Simulation summary

When manganese on the Al sublattice at the Σ3 (111)[1-10] symmetric tilt grain boundary in RuAl with the CsCl structure (3.24 solute atoms/nm²) is calculated with PBEsol + Landauer transport (remark: the same calculation in r2SCAN missed its lab check on pure metals' clean boundaries; the solute hardly binds there; the solute's site lies off the boundary plane; what a magnetic solute adds depends strongly on the functional; may not be converged), the spin-up resistance-area product is 3.48 fΩ m² and the spin-resolved specific resistance (spin down) is 3.07 fΩ m².

When Mn at the interface of a Σ13 (431)[-111] symmetric tilt bicrystal of fcc Cu (substitutional solute on the Cu site, 3.07 atoms nm⁻²) is calculated with LDA + Landauer transport (remark: the same calculation in r2SCAN missed its lab check on pure metals' clean boundaries; the functionals differ widely on the added resistance; what a magnetic solute adds depends strongly on the functional; may not be converged), the spin-up resistance-area product is 0.336 fΩ m² and the spin-resolved specific resistance (spin down) is 0.621 fΩ m².

When Ni at the Σ11 (113)[1-10] symmetric tilt grain boundary in fcc Rh (substituting for Rh, 2.78 solute atoms per nm²) is calculated with PBEsol + Landauer transport (remark: the same calculation in r2SCAN missed its lab check on pure metals' clean boundaries; what a magnetic solute adds depends strongly on the functional; the functionals differ on the solute's moment; may not be converged; its magnetic state is unsure), the spin-up resistance-area product is 0.472 fΩ m² and the spin-resolved specific resistance (spin down) is 0.472 fΩ m².

We ran PBEsol + Landauer transport on the bcc Mo(110) / about 7 Å of melt-quenched MoO2 / hcp Ru(0001) junction (the lowest in energy of 3 small samples, listed from the bottom up, matched at 14:15 surface cells, strained by up to 1.4%, each crystal's close-packed rows turned from the last one's by 11°) (remark: the same calculation in r2SCAN missed its lab check on sharp joins of pure metals; a learned potential made the glass; the film has reacted with the leads; its magnetic state is unsure) and found that its spin-up resistance-area product is 10.2 fΩ m² and its spin-resolved specific resistance (spin down) is 9.50 fΩ m².

When the C54-TiSi2(001)/O (28.8 nm⁻²)/C54-TiSi2(001) junction (written from lowest layer to highest, close-packed rows running in the same direction, cell with a shortest and c longest) is calculated with PBEsol + Landauer transport (remark: the same calculation in r2SCAN missed its lab check on sharp joins of pure metals; an idealized interface; tunneling, so only an order of magnitude; its magnetic state is unsure; a lower structure may exist), the spin-up resistance-area product is 1460 fΩ m² and the spin-resolved specific resistance (spin down) is 1460 fΩ m².

We ran LDA + Landauer transport on Co substituting for Ni at the Σ3 (112)[1-10] symmetric tilt grain boundary in CsCl-type NiAl (1.24 solute atoms per nm²) (remark: the same calculation in r2SCAN missed its lab check on pure metals' clean boundaries; the solute hardly binds there; the solute's site lies off the boundary plane; the functionals differ widely on the added resistance; what a magnetic solute adds depends strongly on the functional; the functionals differ on the solute's moment; may not be converged; its magnetic state is unsure) and found that its spin-up resistance-area product is 0.619 fΩ m² and its spin-resolved specific resistance (spin down) is 0.619 fΩ m².

We ran PBEsol + Landauer transport on Mn at the (11-21)[1-100] symmetric tilt grain boundary in hcp Ru (substituting for Ru, 4.77 solute atoms per nm²) (remark: the same calculation in r2SCAN missed its lab check on pure metals' clean boundaries; the functionals differ widely on the added resistance; what a magnetic solute adds depends strongly on the functional; may not be converged) and found that its spin-up resistance-area product is 0.867 fΩ m² and its spin-resolved specific resistance (spin down) is 1.06 fΩ m².

We ran LDA + Landauer transport on the Σ5 (201) twin boundary in B20 CoSi (remark: the same calculation in r2SCAN missed its lab check on pure metals' clean boundaries; sensitive to the cell, as the crystal has few channels; its magnetic state is unsure) and found that its spin-up resistance-area product is 70.9 fΩ m² and its spin-resolved specific resistance (spin down) is 70.9 fΩ m².